Computed values

- aqueous Si–O scission in a SiF3-OSi(OH)3 cluster used to model SiO2 (H2O as the attacking species, F⁻ as the assisting anion), explicit solvation by 3 further H2O, 1 mol dm⁻³ etchant, by an associative mechanism: PBE0-D3(BJ)/SMD//B3LYP-D4 (remark: this method missed its lab check) relative free energy of the product complex (PC) at 25 °C, with the sum of the isolated reactants set to zero -21.0 kJ mol⁻¹